Calculated properties

crystal  case  method  remark  result
formation of MoI* and NH* from Mo(NH)I* on the Mo/N-terminated (001) facet of β-phase Mo₂N  -  rev-vdW-DF2  this method puts whole depositions too far uphill; the program warned about an electronic state  energy change of the surface reaction, each species adsorbed on its own 0.49 eV
AlH(CH₃)₂Cl* → AlH(CH₃)Cl* + CH₃* on Al/Ru-terminated RuAl(110)  -  rev-vdW-DF2  this method puts whole depositions too far uphill  energy change of the surface reaction, each species adsorbed on its own -0.77 eV
Si(110), with one H on each top Si atom  etch step (*Si)(*SiH)2Si• + ClF3(g) → (*Si)(*SiH)2SiF + ClF2(g) (the dangling bond taking F from ClF3), 1.25 nm² cell  HSE06-D3(BJ)//r2SCAN+rVV10 with a ωB97M-V cluster correction  not checked against measurements; a structure isn't fully relaxed; other bonds change too  net energy change from isolated reactants to isolated products -3.78 eV; desorption energy E_des of the volatile product 3.03 eV
SnO₂ glass  reaction Sn-O + H2 → Sn-H + H-O of one molecule with one Sn-O bond, at one typical bond  r2SCAN+rVV10  this method missed its lab check on reaction energies; a learned potential made the glass; the search is unsure in glasses with a metal; reducing the cations instead may be far more favourable; many such bonds gave no path; the attacked bond doesn't fully break  reaction energy ΔE referenced to the isolated molecule and the bare glass, negative if favorable 1.07 eV
reaction HI* → H* + I* on Ru(0001) precovered with 3.1 Me-amd per nm²  1.59 nm² cell, Me-amd: N,N'-dimethylacetamidinate  rev-vdW-DF2  not checked against measurements  energy change of the surface reaction, each species adsorbed on its own -2.36 eV
the reaction SiH2I2* → SiHI2* + H* on Si-terminated tetragonal MoSi2(112) precovered with 2.4 (CH3)3CN per nm²  1.65 nm² cell  RPBE//rev-vdW-DF2  not checked against measurements  energy change of the surface reaction, each species adsorbed on its own 0.07 eV
reaction Al(C2H5)* → Al* + C2H5* on Al-terminated Al3Ti(110) precovered with 10.7 C per nm²  surface cell area 1.4 nm²  optB88-vdW//rev-vdW-DF2  this method puts whole depositions too far uphill; the surface itself rearranges; the layer rearranges into a lower form than its reference; the layer has a lower arrangement that the search missed; may include a further rebuilding of the surface  energy change of the surface reaction, each species adsorbed on its own 0.11 eV
the reaction CHCHCCHC* → CHCCHC* + CH* on Rh(100)  -  rev-vdW-DF2  not checked against measurements  energy change of the surface reaction, each species adsorbed on its own -0.61 eV
otherwise clean AlN(101̄0) surface  reaction In(CH3)2* → InCH3* + CH3* (decomposition of an adsorbed fragment; the group's CH3 moves to a surface Al atom that is three or more bonds from its site, and its In atom bonds to a surface N atom that is two bonds from its site) at two bonded surface atoms (Al-H and N-In(CH3)2), 1.23 nm² supercell  RPBE//r2SCAN+rVV10  not checked against measurements  energy of reaction -0.19 eV; reaction energy (to the product, at the best site found) -0.29 eV
splitting of chemisorbed CH₃N(CH₃)CH₂CH₂NCH₃ into adsorbed CH₃N(CH₃)CH₂CH₂NCH₂ and a hydrogen adatom on Al-terminated NiAl(100)  -  optB88-vdW//rev-vdW-DF2  not checked against measurements  energy change of the surface reaction, each species adsorbed on its own -0.50 eV
(110) ZnF₂  ligand transfer F* + SnCl4 → Cl* + SnFCl3, which hands Cl to a top Zn atom (originally bonded to 5 F), 1.65 nm² surface cell  ωB97M-V//r2SCAN+rVV10  not checked against measurements; the product has a lower form  energy of reaction between the separated reactants and the separated products 0.59 eV; desorption energy of the volatile product 2.29 eV
the reaction CH3CH2OH* → CH3CH2O* + H* on Ir(111) precovered with 1.9 hfac per nm²  1.61 nm² cell, hfac: hexafluoroacetylacetonate  rev-vdW-DF2  not checked against measurements  energy change of the surface reaction, each species adsorbed on its own 0.53 eV
amorphous SiO₂ surface bearing 4.1 OH groups per nm²  reaction O-H* + O-Ni(acac)* → (O)2Ni* + Hacac (later ligand exchange; following O-H* + Ni(acac)2 → O-Ni(acac)* + Hacac; the grafted Ni is bonded to one O, one OH and one Si of the surface), 1.45 nm² surface cell  rev-vdW-DF2//r2SCAN+rVV10  not checked against measurements; a second program differs on some of this step's energies; a structure isn't fully relaxed; its electronic state is in doubt; one patch of a glass that a learned potential made  reaction energy ΔEr to the isolated products 3.00 eV; desorption energy of the gas-phase product 2.29 eV
elementary step Si₃H₈* → SiH₃SiH₂SiH₂* + H* on CoSi₂(111) (Si termination) with CH₂CHCH₂ pre-adsorbed at 6.3 per nm²  surface cell area 1.12 nm²  optB88-vdW//rev-vdW-DF2  not checked against measurements; the surface itself rearranges; the layer rearranges into a higher form than its reference, and a lower one may exist; an adsorbed state may be short-lived; the search may have missed a lower arrangement of the layer  energy change of the surface reaction, each species adsorbed on its own 1.08 eV
Si₀.₅Ge₀.₅(100)-(2×1), with one F on each dimer atom  etch step H(g) → H (on its neighbour Si), with the surface's Ge-Si parted (the first reaction of H• near the Ge-Si back bond of (*Si)2GeF2; once the site has reacted with 1 F2), near the site: one Si atom starts bonded to Si at 2.35, Ge at 2.39, Ge at 2.39, Ge at 2.40 Å, 1.22 nm² cell  RPBE//r2SCAN+rVV10  not checked against measurements; its electronic state is in doubt; one random arrangement of the alloy  reaction energy from the separated reactants to the product -0.95 eV
reaction NiO(tmeda)* → NiO* + tmeda* on Ni(111)  tmeda: tetramethylethylenediamine  optB88-vdW//rev-vdW-DF2  this method puts whole depositions too far uphill  energy change of the surface reaction, each species adsorbed on its own 1.14 eV